First-principles data

Crystal & Case & Functional & Remark & Result \\
\hline
the gas-phase silylation SiH3N(CH3)2 + SiHCl3 → CH3N(CH3)SiH2SiCl3 + H2 & - & ωB97M-V//ωB97X-D3(BJ) & - & κ_Eck at 100 °C for the highest-lying TS 2.4; κ_Eck at 200 °C for the highest-lying TS 1.7; κ_Eck at 300 °C for the highest-lying TS 1.4; κ_Eck at 400 °C for the highest-lying TS 1.3 \\
low-density amorphous InGaZnO4 (4.75 g/cm³) & O atom (bonded to 1 In, 1 Ga and 1 Zn; 3.00 Å from the defect) at an O vacancy holding two H (charge +2; as one H on metal and a hydroxyl; the missing O was bonded to 2 In and 1 Zn; nearest metals In at 2.0 Å, Zn at 2.5 Å, Zn at 2.8 Å, Zn at 3.7 Å and Ga at 4.0 Å) & DFT (r2SCAN) & not checked against measurements; a learned potential made the glass; includes a lasting rearrangement of the glass; without the cell's charged background, about 0.2 eV higher per unit of positive charge; with the core hole its sign may differ & O 1s binding energy shift without final-state effects, relative to the O average in the defect-free film 0.25 eV; O 1s binding energy shift in the initial-state approximation, relative to the same atom without the defect -0.14 eV \\
gas-phase reaction HfCl(NH2)3 → Hf(NH2)3 + Cl & - & CCSD(T)//PBE0-D3(BJ) & not checked against measurements & bond dissociation enthalpy at 298 K 527.3 kJ/mol \\
wz-GaN with Hf and compensating vacancies on 18.8% and 6.25% of the cation lattice sites, respectively & 0 GPa, Ga36Hf9N48 quasirandom supercell, single configuration, one polar domain & hybrid DFT (HSE06) & the same calculation in r2SCAN+rVV10 missed its lab check & piezo coefficient d31 -2.8 pm/V; piezo coefficient d15 -3.3 pm/V \\